Computed values

We ran GGA-PBEsol on Co3CuPtNi3 [Fmmm] and found that its magnetic moment is 0.92 Bohr magnetons per atom.
When OsTe2Br12 [C2/m] is calculated with optB88-vdW, the magnetic moment is 0.13 Bohr magnetons per atom.
When MgCoPt2B [P4/mmm] (lattice fixed to that of MgCoNi2B) is calculated with r²SCAN, the magnetic moment is 0.00 Bohr magnetons per atom.
We ran PBEsol+SOC on CoNiSn [F-43m] (remark: not the ground state) and found that its magnetic moment is 0.49 Bohr magnetons per atom.
When V3Mn4Si [R-3m] is calculated with r²SCAN (remark: doubtful), the magnetic moment is 0.13 Bohr magnetons per atom.
We ran r²SCAN on VIr4Fe3 [I4/mmm] (remark: not the ground state; doubtful) and found that its magnetic moment is 1.29 Bohr magnetons per atom.
We ran HSE on Cu2CoSn [R3m] (external pressure of 2.5 GPa) and found that its magnetic moment is 0.45 Bohr magnetons per atom.
We ran GGA-PBEsol on Gd4SnPTe2 [Cmmm] (62% unlike-species pairs, P2/m ordering) and found that its magnetic moment is 3.46 Bohr magnetons per atom.
When RuCo2AlC [P4/mmm] is calculated with PBEsol+SOC, the magnetic moment is 0.17 Bohr magnetons per atom.
When V3GeO8 [Immm] is calculated with r²SCAN-L, the magnetic moment is 0.25 Bohr magnetons per atom.
When Pb2MnNSb [P4/mmm] is calculated with GGA-PBEsol (remark: not the ground state), the magnetic moment is 0.73 Bohr magnetons per atom.
When Fe2N [P-3m1] is calculated with GGA-PBEsol, the magnetic moment is 1.10 Bohr magnetons per atom. Experiment gives Fe2N (ζ, Pbcn) a saturation moment per atom of 0.033 μB.
When RaMoF6 [R-3m] ((11-20) plane strained biaxially by +1%) is calculated with r²SCAN, the magnetic moment is 0.25 Bohr magnetons per atom.
When Co3Al2 [P4/mmm] is calculated with r²SCAN (remark: doubtful), the magnetic moment is 0.52 Bohr magnetons per atom.
When La2Co4GeSb3 [P-4m2] is calculated with mBEEF, the magnetic moment is 0.17 Bohr magnetons per atom.
When Ti2TaV3C4 [P-3m1] (external pressure of 8 GPa) is calculated with HSE, the magnetic moment is 0.24 Bohr magnetons per atom.